1. MnP-type PdSi, r2SCAN structure, axes b < a < c: r2SCAN with spin–orbit coupling vF (Fermi-surface average) 8.33 ×10⁵ m/s
2. YMgAl (space group P6̄2m), r2SCAN structure: DFT (PBEsol) vF (Fermi-surface average) 3.98 ×10⁵ m/s
3. CaAu (space group Cmcm), r2SCAN structure, axes a < c < b: DFT (PBEsol) vF (Fermi-surface average) 6.60 ×10⁵ m/s
4. BaCuN (space group C2/c), r2SCAN structure, axes b < c < a: DFT (PBEsol) (remark: its Fermi surface is small, so slight doping could change this greatly; it has a gap, or nearly one, in some functional, so may be no metal) vF (Fermi-surface average) 2.09 ×10⁵ m/s
5. LuAu₄ (space group I4/m), r2SCAN structure: DFT (r2SCAN) vF (Fermi-surface average) 9.16 ×10⁵ m/s
6. CsCl-type YCd, r2SCAN structure: DFT (PBEsol) vF (Fermi-surface average) 4.06 ×10⁵ m/s
7. hcp Zn, r2SCAN structure: DFT (r2SCAN) vF (Fermi-surface average) 16.4 ×10⁵ m/s
8. Hf₂InC MAX phase (space group P6₃/mmc), r2SCAN structure: LAK vF (Fermi-surface average) 7.68 ×10⁵ m/s
9. α-PtBi₂, r2SCAN structure, axes a < b < c: DFT (PBEsol) (remark: without dispersion, so weakly bound layers or chains may lie too far apart) vF (Fermi-surface average) 5.23 ×10⁵ m/s
10. Mg₃Pt (space group P6₃/mmc), r2SCAN structure: hybrid DFT (HSE06) vF (Fermi-surface average) 9.13 ×10⁵ m/s
11. BaSi (space group Cmcm), r2SCAN structure, axes c < a < b: hybrid DFT (HSE06) vF (Fermi-surface average) 5.00 ×10⁵ m/s
12. YNi₂B₂C (space group I4/mmm), r2SCAN structure: hybrid DFT (HSE06) vF (Fermi-surface average) 5.58 ×10⁵ m/s
13. Y2B3C2 (space group Cmmm), r2SCAN structure, axes a < c < b: DFT (r2SCAN) vF (Fermi-surface average) 6.26 ×10⁵ m/s
14. Pt5Al3 (space group Pbam), r2SCAN structure, axes c < a < b: LAK vF (Fermi-surface average) 5.88 ×10⁵ m/s
15. CuAu3 (space group Pm-3m), r2SCAN structure: hybrid DFT (HSE06) vF (Fermi-surface average) 13.0 ×10⁵ m/s
16. KNi₂In₉ (space group P6/mmm), r2SCAN structure: hybrid DFT (HSE06) vF (Fermi-surface average) 8.46 ×10⁵ m/s
17. La₂H₅ (space group I4₁/amd), r2SCAN structure: DFT (PBEsol) vF (Fermi-surface average) 3.82 ×10⁵ m/s
18. ZrNi4Zn (space group F-43m), r2SCAN structure: LAK vF (Fermi-surface average) 2.97 ×10⁵ m/s
19. Ca₂Cu₂Ga (space group Immm), r2SCAN structure, axes a < b < c: hybrid DFT (HSE06) vF (Fermi-surface average) 8.04 ×10⁵ m/s
20. orthorhombic Cu₃Ge, r2SCAN structure, axes a < c < b: LAK vF (Fermi-surface average) 9.72 ×10⁵ m/s
21. TaNiP (space group Pnma), r2SCAN structure, axes b < a < c: LAK vF (Fermi-surface average) 4.87 ×10⁵ m/s
22. Li2PtIn (space group F-43m), r2SCAN structure: hybrid DFT (HSE06) vF (Fermi-surface average) 11.2 ×10⁵ m/s
23. A15 Mo₃Sn, r2SCAN structure: r2SCAN with spin–orbit coupling vF (Fermi-surface average) 5.70 ×10⁵ m/s
24. YIr2Si2 (space group P4/nmm), r2SCAN structure: r2SCAN with spin–orbit coupling vF (Fermi-surface average) 5.01 ×10⁵ m/s